First-principles data

ωB97M-V/SMD//B3LYP-D4 predicts that the second transition state in the aqueous cleavage of the Si-O bond of SiH2(OSiH3)-OSiH3 (a cluster model of hydrogen silsesquioxane) by OH⁻ (3 further explicit waters, etchant at 1 mol/L, associative path; at this point: Si-O breaks) has a Wiberg bond index (WBI) for the Si-O bond to the departing group of 0.18, an intrinsic atomic orbital partial charge on the central silicon atom of 1.35 e and a leaving O atom charge (IAO) of -1.03 e.
transition-state theory on HSE06-D3(BJ)//r2SCAN+rVV10 (no better than guessing on published processes) gives the initial uptake of bis(ethylcyclopentadienyl)ruthenium after the inhibitor (dimethylamino)trimethylsilane (100 Pa; a layer with a one-molecule gap in each cell wherever it stays, which leaves SiOCH with none) on natively oxidized Cu (modeled by Cu2O(100), 5.6 μ-OH/nm²) vs SiOCH (modeled by methylated a-SiO2, 2.8 Si-CH3/nm², 1.4 OH/nm²) (precursor gas at 10 Pa) (remark: r2SCAN+rVV10 missed its lab check on sticking probabilities; first steps on ideal surfaces, not a film's selectivity; one patch of a glass that a learned potential made; the limits are for a further step that takes 1 s or no time; the slab may have a lower form; this approach missed its lab check on selectivity; uptake on SiOCH may be too high; uptake on oxidised Cu is rough) a lower limit of log10 of the uptake rate on oxidized Cu over that on SiOCH at 150 °C of 2.5 and a log10 of the oxidized-Cu/SiOCH uptake rate ratio, upper limit, at 150 °C of 5.8.
RPBE predicts that Rh_2 supported on bare W2N(001) with the tetragonal β-Mo2N structure (lowest-energy structure found, surface reactions included) (remark: the same calculation in r2SCAN+rVV10 missed its lab check; it reacts with the surface, and a lower structure may well be missing; the surface is metastable, as it has a lower form) has a binding energy per atom relative to isolated adatoms (positive = bound) of 0.16 eV, an energy per atom relative to the bulk metal of -0.37 eV and an energy released per atom on forming the adsorbed cluster from free gas-phase atoms (positive if exothermic) of 5.35 eV.
DFT-PBEsol gives AlLuPd [P-62m, No. 189] (crystal structure from r2SCAN) a ballistic-limit conductance per cross-sectional area, current crossing the (0001) plane of 0.730 ×10¹⁵ S/m², a ballistic-limit conductance per cross-sectional area, current crossing the (10-10) plane of 0.413 ×10¹⁵ S/m², a ballistic-limit conductance per cross-sectional area, current crossing the (11-20) plane of 0.418 ×10¹⁵ S/m² and a ballistic-limit conductance per cross-sectional area, current crossing the (10-11) plane of 0.717 ×10¹⁵ S/m².